First-principles data

crystal & symmetry & case & functional & remark & result \\
\hline
CdLi$_2$STe & P3m1 & +4.5% (0001) biaxial strain, out-of-plane dimension fixed & WC & - & directionally averaged hole effective mass (harmonic mean) 0.370 mₑ; total energy per atom referenced to zero strain 21.69 meV per atom; average in-plane stress (tensile positive) 3.346 GPa \\
SiH$_3$Br (bromosilane) & Cmc2$_1$ & - & HSE06+D3 & - & density ρ 1.999 g/cm^3; avg. NN distance r$_{NN}$ 1.627 Å; a-axis length 7.286 Å; unit-cell edge length b 5.801 Å; unit-cell parameter c 8.728 Å; average Si-site bond length (3 nearest neighbors) 1.474 Å \\
Al$_6$As$_7$B & R3m & - & hybrid DFT (HSE06) & - & theoretical energy band gap 1.1 eV \\
Li4CdP2 & R-3m & - & DFT (PBEsol) & - & m$_e$* 0.45 mₑ \\
O$_4$SnU & I4$_1$/amd & - & DFT (PBEsol) & doubtful: the gap is so narrow that the bands may be inverted & directionally averaged hole effective mass (harmonic mean) 0.691 mₑ \\
Nb7C2N5 & Immm & Immm order with 48% unlike pairs & optPBE-vdW & - & theoretical energy band gap 0.0 eV \\
CrRh3 & Pm-3m & +1% biaxial strain in the (001) plane & PBEsol+DMFT & - & theoretical energy band gap 0.0 eV \\
BGa$_3$P$_4$ & I$\bar{4}$2m & at p = 3 GPa & GFN1-xTB (tight binding) & - & atomic volume 19 Å³/atom \\
HfMoSn2S8 & C2/m & +0.8% biaxial strain in the (001) plane & DFT (PBEsol) & - & D(E) averaged from about 0.4 eV below to about 0.4 eV above E$_F$ 0.455 states/eV per atom; total energy per atom referenced to zero strain 0.674 meV per atom; average in-plane stress (tensile positive) 0.674 GPa \\
CrFe$_2$Si$_3$ & Cmmm & - & DFT-LDA & doubtful: it relaxed to a cell whose proportions differ from the given one's by over 8%; without LO-TO splitting & highest optical phonon frequency at Γ 476 cm-1 \\
Ag$_3$Pt$_2$Ti$_3$ & R$\bar{3}$m & - & DFT-LDA & - & theoretical energy band gap 0.0 eV \\
AuSn2Sb3 & Cm & Cm order & PET-OMat-S (machine-learned potential) & - & atomic volume 35 Å³/atom \\
Na3PuO4 & Fmmm & +3.6% biaxial strain in the (001) plane & DFT (PBEsol) & - & net magnetic moment μ 0.4 Bohr magnetons per atom \\
TiAg6Al5 & Cmmm & +0.5% biaxial strain in the (001) plane & DFT (PBEsol) & - & D(E) averaged from about 0.4 eV below to about 0.4 eV above E$_F$ 0.443 states/eV per atom; total energy per atom referenced to zero strain 0.127 meV per atom; average in-plane stress (tensile positive) 0.068 GPa \\
Al$_3$BN$_4$ & Imm2 & - & DFT (PBEsol) & - & theoretical E$_g$ (direct) 2.871 eV \\
CuInSb & I4mm & - & DFT (r2SCAN) & - & D(E) averaged from about 0.2 eV below to about 0.2 eV above E$_F$ 0.402 states/eV per atom \\